{"compound": "Mn3SiO4F2", "space_group": "Pnma", "method": "r2SCAN+U and HSE06", "high-frequency dielectric constant": 2.90, "ionic dielectric constant": 5.89, "optical refractive index": 1.70, "optical birefringence": 0.020, "reflectance in the transparent region below the gap": 0.067, "αe [Å³ per formula unit]": 11.2}